First-principles data

Within DFT (r2SCAN), alpha-NaHg is found to have a reflectance dip wavelength of 480 nm and a reflectivity at the dip of 17 %.

Within DFT (r2SCAN), Y3Ge2 (P4/mbm, no. 127) is found to have an electronic DOS at the Fermi energy of 0.55 per eV per atom.